{"compound": "β-silicon nitride", "system": "Fe interstitial, charge +2, spin 2, about Ci symmetry, nucleus: Si with 4 N at 1.70 to 1.77 Å, 2.83 Å from the atom with the most spin, mean of 2 alike, the lower in isotropic coupling's size of 2 such", "method": "PBEsol on HSE06 geometries", "remark": "the isotropic part lacks core polarization", "²⁹Si isotropic hyperfine coupling constant [MHz]": 0.42, "silicon-29 dipolar hyperfine coupling constant (A∥ − A_iso)/2 [MHz]": -0.60}
{"compound": "freestanding ZrO2 membrane with (011) faces and 8 cation layers, derived from the polar oIII polymorph (Pca2_1)", "system": "polarization along c, per 38 Å² cell: 4 H2O on each side, 1 H⁺ removed from the positive side and added to the negative side", "method": "r2SCAN+rVV10", "remark": "not checked against measurements", "average cation Bader charge in cation layer 1 (counted from the positive polar surface) [e]": 2.67, "average cation Bader charge in cation layer 2 (counted from the positive polar surface) [e]": 2.69, "average cation Bader charge in cation layer 3 (counted from the positive polar surface) [e]": 2.68, "average cation Bader charge in cation layer 4 (counted from the positive polar surface) [e]": 2.68, "average cation Bader charge in cation layer 5 (counted from the positive polar surface) [e]": 2.68, "average cation Bader charge in cation layer 6 (counted from the positive polar surface) [e]": 2.68}